Relaxed structures from a DFT study of the step Al-O-H* + Hf(NMe2)4 → Al-O-Hf(NMe2)3* + HNMe2 (earlier: AlMe3 monomer binds at O-H and loses Me as CH4, then H2O replaces the grafted group's Me with OH, releasing CH4 (twice)) on α-cristobalite SiO2(101) with 4.9 single silanols per nm²

They can include metastable forms, forms that only their symmetry keeps from distorting, and reference structures, such as a clean host or a free molecule. Many lattices were held, and may come from another functional. Learned potentials proposed many of the starting structures, and made any amorphous part.

A slab (1 Al, 6 C, 34 H, 1 Hf, 3 N, 66 O and 32 Si atoms), relaxed in r2SCAN+rVV10 with the first 40 atoms held:
143
Lattice="12.8567 0 0 -2.0524 12.6918 0 0 0 24" pbc="T T F"
H 7.08 2.814 4.75
H 3.353 5.987 4.75
H -0.375 9.16 4.75
H 8.755 12.333 4.75
H 1.73 0.184 5.224
H 10.859 3.357 5.224
H 7.132 6.53 5.224
H 3.405 9.703 5.224
O 5.86 1.102 6.082
Si 6.589 2.542 6.105
O 2.133 4.275 6.082
Si 2.862 5.715 6.105
O 11.262 7.448 6.082
Si -0.866 8.888 6.105
O 7.535 10.621 6.082
Si 8.264 12.061 6.105
O 9.266 0.518 6.524
O 5.539 3.691 6.524
O 1.812 6.864 6.524
O 10.942 10.037 6.524
Si 2.254 0.294 6.593
O 0 2.816 6.648
Si 11.383 3.467 6.593
O 9.129 5.989 6.648
Si 7.656 6.64 6.593
O 5.402 9.162 6.648
Si 3.929 9.813 6.593
O 1.675 12.335 6.648
O 2.383 1.84 7.04
O 11.512 5.013 7.04
O 7.785 8.186 7.04
O 4.058 11.358 7.04
Si 5.232 0.017 7.095
Si 1.505 3.19 7.095
Si 10.634 6.363 7.095
Si 6.907 9.536 7.095
O 7.806 2.577 7.164
O 4.078 5.75 7.164
O 0.351 8.923 7.164
O 9.48 12.096 7.164
Si 9.106 1.718 7.61
O 10.409 2.672 7.619
Si 5.377 4.898 7.611
O 6.686 5.845 7.615
Si 1.643 8.062 7.596
O 2.953 9.013 7.619
Si 10.783 11.238 7.605
O -0.775 12.198 7.615
O 5.232 0.673 8.571
O 1.543 3.826 8.574
O 10.65 6.994 8.58
O 6.977 10.155 8.581
O 8.918 1.153 9.122
O 5.179 4.39 9.133
O 1.37 7.457 9.064
O 10.61 10.662 9.104
Si 4.555 0.402 10.009
O 0.069 2.151 9.968
Si 0.863 3.564 10.006
O 9.241 5.305 10.016
Si 10.004 6.738 10.032
O 5.522 8.456 9.971
Si 6.322 9.857 10.019
O 1.747 11.665 9.961
O -0.169 4.765 10.326
O 5.277 11.065 10.317
O 3.565 1.604 10.41
O 8.979 7.935 10.385
Si 1.911 7.65 10.574
Si -1.759 10.871 10.639
Si 9.39 1.339 10.665
Si 5.633 4.58 10.68
O 3.382 7.003 10.689
O 10.87 0.76 10.922
O 7.111 3.97 10.895
O 2.058 9.21 10.945
O -0.293 10.254 10.895
O -1.655 12.44 11.012
O 5.768 0.394 11.098
Si 12.429 1.126 11.129
O 9.442 2.892 11.095
O 2.003 3.582 11.15
O 11.175 6.758 11.15
Si 4.863 7.504 11.117
Si 1.269 10.616 11.122
Si 8.659 4.305 11.159
O 5.72 6.122 11.174
O 7.447 9.889 11.175
Si 5.024 12.215 11.4
Si -0.371 5.875 11.488
Si 8.802 9.063 11.545
O 8.352 0.482 11.598
Si 3.33 2.741 11.555
O 4.605 3.739 11.6
O 0.907 6.865 11.578
O 10.036 10.105 11.584
O 4.867 8.371 12.483
O 1.635 11.246 12.538
O -0.176 1.831 12.58
O 8.849 5.008 12.619
H 4.852 10.416 12.797
O 4.584 11.367 12.801
H 0.734 1.776 12.914
O -0.684 5.129 12.904
H 9.759 5.067 12.942
O 2.986 2.1 12.993
H -0.401 4.207 12.979
H 8.403 7.461 13.036
O 8.692 8.379 13.005
H 4.418 7.938 13.342
H 3.662 1.527 13.443
H 4.04 5.493 13.36
H 2.398 6.113 13.642
H -0.62 8.044 13.637
Al 2.886 11.558 13.677
H 0.264 9.562 13.865
O 4.832 0.536 14.116
C 3.372 5.944 14.107
C -0.196 8.721 14.392
H 5.94 6.561 14.467
N 3.924 7.205 14.614
H 5.304 0.907 14.861
H 3.249 5.201 14.91
O 3.063 10.366 14.888
H -1.038 9.111 14.984
H -0.219 6.178 15.223
C 5.244 6.977 15.211
N 0.775 8.041 15.233
H 5.671 7.917 15.574
Hf 2.68 8.618 15.583
C 0.176 6.919 15.932
H 5.197 6.274 16.054
H 0.911 6.412 16.568
H -0.653 7.242 16.581
N 3.18 8.493 17.546
H 2.954 6.399 17.555
H 3.583 10.529 17.854
C 3.175 7.224 18.243
C 3.574 9.588 18.409
H 4.157 7.01 18.695
H 4.582 9.431 18.826
H 2.426 7.193 19.05
H 2.884 9.704 19.259

A slab (1 Al, 6 C, 34 H, 1 Hf, 3 N, 66 O and 32 Si atoms), relaxed in rev-vdW-DF2 with the first 40 atoms held:
143
Lattice="12.8567 0 0 -2.0524 12.6918 0 0 0 24" pbc="T T F"
H 7.08 2.814 4.75
H 3.353 5.987 4.75
H -0.375 9.16 4.75
H 8.755 12.333 4.75
H 1.73 0.184 5.224
H 10.859 3.357 5.224
H 7.132 6.53 5.224
H 3.405 9.703 5.224
O 5.86 1.102 6.082
Si 6.589 2.542 6.105
O 2.133 4.275 6.082
Si 2.862 5.715 6.105
O 11.262 7.448 6.082
Si -0.866 8.888 6.105
O 7.535 10.621 6.082
Si 8.264 12.061 6.105
O 9.266 0.518 6.524
O 5.539 3.691 6.524
O 1.812 6.864 6.524
O 10.942 10.037 6.524
Si 2.254 0.294 6.593
O 0 2.816 6.648
Si 11.383 3.467 6.593
O 9.129 5.989 6.648
Si 7.656 6.64 6.593
O 5.402 9.162 6.648
Si 3.929 9.813 6.593
O 1.675 12.335 6.648
O 2.383 1.84 7.04
O 11.512 5.013 7.04
O 7.785 8.186 7.04
O 4.058 11.358 7.04
Si 5.232 0.017 7.095
Si 1.505 3.19 7.095
Si 10.634 6.363 7.095
Si 6.907 9.536 7.095
O 7.806 2.577 7.164
O 4.078 5.75 7.164
O 0.351 8.923 7.164
O 9.48 12.096 7.164
Si 9.105 1.711 7.637
O 10.417 2.674 7.648
Si 5.378 4.89 7.63
O 6.693 5.848 7.649
Si 1.645 8.059 7.615
Si 10.783 11.235 7.626
O -0.765 12.197 7.647
O 2.965 9.01 7.652
O 5.226 0.693 8.572
O 1.561 3.836 8.585
O 10.664 6.998 8.594
O 6.967 10.173 8.592
O 1.356 7.442 9.094
O 10.589 10.652 9.133
O 8.907 1.141 9.155
O 5.163 4.361 9.159
Si 4.589 0.417 10.043
O 0.091 2.116 9.972
Si 0.869 3.55 10.018
O 9.228 5.285 10.02
Si 9.995 6.728 10.045
O 5.484 8.5 9.998
Si 6.297 9.926 10.047
O 1.795 11.653 10.01
O -0.196 4.748 10.32
O 3.543 1.608 10.426
O 8.953 7.926 10.391
O 5.259 11.127 10.37
Si 1.912 7.629 10.609
Si 9.388 1.305 10.715
Si 5.639 4.542 10.711
O 3.386 6.942 10.729
Si -1.74 10.843 10.671
O 10.886 0.706 10.937
O 7.117 3.906 10.931
O -0.267 10.198 10.886
O 2.111 9.184 11.013
O 5.8 0.491 11.124
O 9.502 2.879 11.136
Si 4.882 7.47 11.102
O -1.609 12.415 11.081
Si 12.443 1.101 11.159
O 1.994 3.604 11.194
Si 8.672 4.275 11.186
O 5.772 6.109 11.183
O 11.158 6.75 11.195
O 7.437 9.901 11.213
Si 1.294 10.604 11.176
Si -0.385 5.841 11.511
Si 3.317 2.725 11.601
O 0.906 6.839 11.638
Si 8.787 9.05 11.573
O 10.054 10.072 11.637
Si 4.991 12.214 11.573
O 8.368 0.488 11.691
O 4.593 3.753 11.677
O -0.17 1.851 12.611
O 4.887 8.189 12.592
O 1.593 11.209 12.624
O 8.852 5.009 12.654
H 4.871 9.171 12.654
H 0.753 1.789 12.947
H -0.475 4.098 12.934
O -0.677 5.058 12.933
O 4.55 11.43 12.915
H 9.771 5.022 12.99
H 8.459 7.371 13.015
O 8.654 8.327 13.033
O 2.954 2.088 13.05
H -1.003 8.418 13.441
H 3.602 1.461 13.52
Al 2.946 11.532 13.704
H 1.887 5.937 13.799
H 3.779 7.436 13.844
H 3.447 5.054 13.907
H -0.185 9.949 13.869
O 4.65 0.468 14.3
C -0.662 9.049 14.284
C 2.763 5.742 14.433
N 3.452 7.023 14.745
H 5.339 0.964 14.766
H 11.292 9.354 14.848
O 2.936 10.264 14.937
H 5.361 6.091 14.969
H -0.704 6.445 14.973
N 0.274 8.327 15.141
H 2.437 5.261 15.369
C 4.702 6.788 15.516
Hf 2.188 8.682 15.649
C -0.327 7.142 15.745
H 5.237 7.74 15.652
H 0.415 6.58 16.348
H -1.167 7.407 16.419
H 4.453 6.365 16.5
H 4.272 9.775 17.355
N 2.571 8.54 17.646
C 3.732 9.257 18.165
H 0.926 7.396 18.334
C 1.821 7.908 18.718
H 4.442 8.567 18.665
H 3.435 10.023 18.91
H 2.439 7.16 19.257
H 1.485 8.653 19.468

A slab (1 Al, 6 C, 34 H, 1 Hf, 3 N, 66 O and 32 Si atoms), relaxed in PBEsol with the first 40 atoms held:
143
Lattice="12.8567 0 0 -2.0524 12.6918 0 0 0 24" pbc="T T F"
H 7.08 2.814 4.75
H 3.353 5.987 4.75
H -0.375 9.16 4.75
H 8.755 12.333 4.75
H 1.73 0.184 5.224
H 10.859 3.357 5.224
H 7.132 6.53 5.224
H 3.405 9.703 5.224
O 5.86 1.102 6.082
Si 6.589 2.542 6.105
O 2.133 4.275 6.082
Si 2.862 5.715 6.105
O 11.262 7.448 6.082
Si -0.866 8.888 6.105
O 7.535 10.621 6.082
Si 8.264 12.061 6.105
O 9.266 0.518 6.524
O 5.539 3.691 6.524
O 1.812 6.864 6.524
O 10.942 10.037 6.524
Si 2.254 0.294 6.593
O 0 2.816 6.648
Si 11.383 3.467 6.593
O 9.129 5.989 6.648
Si 7.656 6.64 6.593
O 5.402 9.162 6.648
Si 3.929 9.813 6.593
O 1.675 12.335 6.648
O 2.383 1.84 7.04
O 11.512 5.013 7.04
O 7.785 8.186 7.04
O 4.058 11.358 7.04
Si 5.232 0.017 7.095
Si 1.505 3.19 7.095
Si 10.634 6.363 7.095
Si 6.907 9.536 7.095
O 7.806 2.577 7.164
O 4.078 5.75 7.164
O 0.351 8.923 7.164
O 9.48 12.096 7.164
Si 9.108 1.714 7.632
O 10.415 2.675 7.636
Si 5.38 4.894 7.626
O 6.691 5.848 7.636
Si 1.645 8.061 7.608
O 2.962 9.01 7.64
Si 10.786 11.238 7.621
O -0.766 12.198 7.635
O 5.222 0.672 8.577
O 1.557 3.829 8.582
O 10.673 6.988 8.592
O 6.96 10.154 8.597
O 1.356 7.455 9.087
O 10.61 10.678 9.136
O 8.929 1.165 9.158
O 5.187 4.395 9.167
O 0.093 2.119 9.972
Si 0.874 3.546 10.017
O 9.214 5.296 10.009
Si 10 6.724 10.037
O 5.462 8.515 10.02
Si 4.596 0.418 10.052
Si 6.303 9.918 10.056
O 1.784 11.671 10.054
O -0.186 4.743 10.323
O 3.572 1.625 10.422
O 8.976 7.932 10.371
O 5.288 11.133 10.385
Si 1.886 7.645 10.607
Si 9.38 1.341 10.722
Si 5.624 4.585 10.727
O 3.36 6.974 10.738
Si -1.754 10.871 10.682
O -0.283 10.247 10.935
O 10.879 0.777 10.986
O 7.104 3.983 10.992
O 2.068 9.195 11.012
O 5.814 0.489 11.119
O 9.458 2.909 11.15
Si 4.844 7.502 11.124
O -1.651 12.435 11.106
Si 12.443 1.139 11.181
O 2.001 3.601 11.182
Si 8.667 4.32 11.201
O 5.724 6.142 11.217
O 11.156 6.733 11.188
O 7.441 9.875 11.216
Si 1.282 10.62 11.21
Si -0.386 5.834 11.508
Si 3.323 2.733 11.596
O 0.89 6.842 11.629
Si 8.798 9.037 11.562
O 10.04 10.082 11.626
Si 5.005 12.224 11.571
O 8.368 0.507 11.686
O 4.584 3.772 11.673
O -0.123 1.902 12.612
O 8.917 5.07 12.648
O 4.837 8.244 12.602
H 4.843 9.229 12.636
O 1.61 11.187 12.666
H 0.82 1.853 12.904
H -0.466 4.099 12.926
O -0.691 5.056 12.927
H 9.856 5.067 12.932
O 4.565 11.451 12.919
O 2.956 2.089 13.035
H 8.593 7.319 12.964
O 8.669 8.293 13.007
H 3.621 1.457 13.505
H -0.911 8.407 13.659
Al 2.968 11.581 13.703
H 2.087 6.12 13.892
H 3.641 5.229 14.026
H 3.985 7.603 13.978
H -0.115 9.967 14.016
O 4.651 0.535 14.229
C 2.952 5.921 14.546
C -0.548 9.063 14.475
H 5.345 1.06 14.651
N 3.634 7.188 14.881
O 2.998 10.398 15.01
H -0.403 6.443 15.142
H -1.436 9.359 15.071
H 5.527 6.248 15.165
N 0.436 8.389 15.298
H 2.6 5.429 15.468
C 4.846 6.944 15.689
Hf 2.335 8.809 15.765
C -0.073 7.176 15.907
H 5.382 7.892 15.858
H 0.71 6.673 16.516
H -0.929 7.378 16.586
H 4.564 6.514 16.664
H 4.405 9.971 17.395
N 2.723 8.735 17.755
C 3.874 9.48 18.231
H 1.085 7.623 18.493
H 4.599 8.82 18.755
C 1.982 8.156 18.851
H 3.578 10.276 18.947
H 2.601 7.434 19.427
H 1.644 8.935 19.569
